Calculated properties

crystal  case  functional  remark  d_min(Mo–Mo) [angstrom]  maximum Mo–Mo bond length [angstrom]  d_min(Mo_surf–C_ads) [angstrom]  Mo-C bond length to adsorbate (max) [angstrom]  Mo–Co(ads) bond length [angstrom]
bare Mo(110) surface  surface Mo atom (bonded to 10 Mo, and to 2 C and Co of the adsorbate; 0.2 Å above the adsorbate-free surface's top heavy atom) beside intact adsorbed dicobalt hexacarbonyl tert-butylacetylene, coverage 0.65 per nm²  r²SCAN+rVV10  partly dissociated, with a bond stretched by over 18%  2.70  3.21  2.34  2.55  2.72